First-principles data

a shorted capacitor of polar (Pca21) Hf0.5Zr0.5O2 (111) between Ru(0001) electrodes, 6 cation planes thick, ordered alloy, hcp Ru strained to fit the film, abrupt single-domain model, polarization counted from cubic fluorite, at the interface that the polarization points away from | r²SCAN+rVV10 (remark: not checked against measurements) | N_contacts/A for Hf(film)–Ru(electrode) 15.5 per nm² | minimum d(Hf–Ru) across the interface (film Hf, electrode Ru) 3.00 Å | average Hf–Ru contact length (Hf in the film, Ru in the electrode) 3.43 Å